First-principles data

PBE run on WReO6 (Fm-3m) finished: density of states within about 0.4 eV of the Fermi energy = 0.158 states/eV per atom
r2SCAN+D3(BJ) run on Mo2SeTe3 (P21/m, #11) finished: density of states within about 0.4 eV of the Fermi energy = 0.290 states/eV per atom
rev-vdW-DF2 run on Ag2CuSn (Pm, #6), +1.6% uniaxial strain along [010], other dimensions held finished: density of states within about 0.4 eV of the Fermi energy = 0.262 states/eV per atom
PBEsol run on La-123 (La-123), +2% uniaxial strain along [001] (remark: doubtful) finished: density of states within about 0.4 eV of the Fermi energy = 0.334 states/eV per atom, σ_uniaxial (tensile > 0) = 2.778 GPa
PBE run on Cr2CN (R-3m, #166), spins ferromagnetic finished: density of states within about 0.4 eV of the Fermi energy = 0.806 states/eV per atom, spin polarisation of the electronic states near the Fermi level = 43.55 %, maximum site-projected spin moment = 1.809 Bohr magnetons
LDA run on ScNi6C2Te2 (Pm) finished: density of states within about 0.4 eV of the Fermi energy = 0.568 states/eV per atom
PBE run on Hf2ZrNbO8 (Amm2, #38) (remark: doubtful) finished: density of states within about 0.4 eV of the Fermi energy = 0.306 states/eV per atom
PBE run on Pt3Ni5Si4 (P3m1, #156), +2.25% biaxial strain in the (10-10) plane finished: density of states within about 0.4 eV of the Fermi energy = 0.415 states/eV per atom
PBEsol run on magnesium ferrite (MgFe2O4) (Fd-3m, #227) (remark: not the ground state) finished: density of states within about 0.4 eV of the Fermi energy = 0.815 states/eV per atom, spin polarisation of the electronic states near the Fermi level = -3.93 %, maximum site-projected spin moment = 3.621 Bohr magnetons; vs observed: ordered moment = 2.48 μB (spinel, for Fe, Fe3+ on octahedral B site, 14 mol% Mg on A sites, neutron diffraction)
LDA run on Pt2SSe3 (P3m1, #156) finished: density of states within about 0.4 eV of the Fermi energy = 0.236 states/eV per atom
r²SCAN run on Ta2Nb5VN8 (P3m1, #156), at 9 GPa finished: density of states within about 0.4 eV of the Fermi energy = 0.327 states/eV per atom
PBE run on Ti4Mo4C5 (Cm, #8), +1% biaxial strain in the (010) plane finished: density of states within about 0.4 eV of the Fermi energy = 0.532 states/eV per atom, strain energy per atom = 3.218 meV per atom, average of the two in-plane principal stresses (tension taken as positive) = 4.266 GPa
PBE run on Co3Pd (Imm2), no spin (remark: doubtful) finished: density of states within about 0.4 eV of the Fermi energy = 2.661 states/eV per atom, energy relative to the ferromagnetically initialized state = 364.7 meV per Co atom
PBEsol run on TaWMo2Si8 (Pmmm, #47) finished: density of states within about 0.4 eV of the Fermi energy = 0.218 states/eV per atom
PBEsol run on Nb2Co2CuAg (Pmma), +3% shear strain between [100] and [010] finished: density of states within about 0.4 eV of the Fermi energy = 1.298 states/eV per atom, spin polarisation of the electronic states near the Fermi level = -2.54 %, maximum site-projected spin moment = 0.456 Bohr magnetons, strain energy per atom = 2.996 meV per atom, τ = 2.341 GPa
PBE+D3(BJ) run on Hf2Se3Te (P3m1), P3m1 order with 25% unlike pairs finished: density of states within about 0.4 eV of the Fermi energy = 0.184 states/eV per atom
PBE run on NbWV2O8 (Pmmm, #47) finished: density of states within about 0.4 eV of the Fermi energy = 0.480 states/eV per atom, spin polarisation of the electronic states near the Fermi level = 58.91 %, maximum site-projected spin moment = 1.702 Bohr magnetons
PBE run on LiInIr4O8 (F-43m, #216), +2% biaxial strain in the (001) plane, other dimensions held finished: density of states within about 0.4 eV of the Fermi energy = 0.382 states/eV per atom, average of the two in-plane principal stresses (tension taken as positive) = 4.892 GPa
optB88-vdW run on PtSSe (P3m1), +1% uniaxial strain along [1-100] finished: density of states within about 0.4 eV of the Fermi energy = 0.205 states/eV per atom
WC run on Cu6SeS5 (P3m1, #156) finished: density of states within about 0.4 eV of the Fermi energy = 0.310 states/eV per atom
LDA run on Mo2C (Pbcn), at 7.5 GPa finished: density of states within about 0.4 eV of the Fermi energy = 0.538 states/eV per atom
r²SCAN run on Be12Pt (I4/mmm, #139), +2.25% uniaxial strain along [001] finished: density of states within about 0.4 eV of the Fermi energy = 0.144 states/eV per atom, strain energy per atom = 4.151 meV per atom, σ_uniaxial (tensile > 0) = 6.767 GPa
PBEsol run on RhTi5Al6 (P4/mmm, #123) finished: density of states within about 0.4 eV of the Fermi energy = 0.787 states/eV per atom
r²SCAN run on Hf8N5 (P-4m2, #115) finished: density of states within about 0.4 eV of the Fermi energy = 0.416 states/eV per atom
PBE run on AuAlTe2 (I4/mcm), on the lattice of AuGaTe2 finished: density of states within about 0.4 eV of the Fermi energy = 0.481 states/eV per atom
PBEsol run on Pt9Al2Ge (P-3m1, #164) finished: density of states within about 0.4 eV of the Fermi energy = 0.461 states/eV per atom
PBE run on PbSi3C2Ge2 (Pm, #6), +2% uniaxial strain along [001], other dimensions held finished: density of states within about 0.4 eV of the Fermi energy = 0.205 states/eV per atom
PBE run on HfZrGe2Se8 (C222, #21), at 2 GPa finished: density of states within about 0.4 eV of the Fermi energy = 0.630 states/eV per atom
PBEsol run on TiV2NbO8 (Cmm2, #35) finished: density of states within about 0.4 eV of the Fermi energy = 0.387 states/eV per atom, spin polarisation of the electronic states near the Fermi level = 88.54 %, maximum site-projected spin moment = 1.413 Bohr magnetons
PBEsol run on CoWP (Pnma, #62), -1.2% biaxial strain in the (001) plane finished: density of states within about 0.4 eV of the Fermi energy = 0.650 states/eV per atom
r²SCAN run on Hf4Ti3N7 (R-3m, #166), +4.5% uniaxial strain along [0001], other dimensions held finished: density of states within about 0.4 eV of the Fermi energy = 0.369 states/eV per atom, σ_uniaxial (tensile > 0) = 19.45 GPa
vdW-DF-cx run on W5Mo2C7 (Cm), +3.6% uniaxial strain along [001] finished: density of states within about 0.4 eV of the Fermi energy = 0.183 states/eV per atom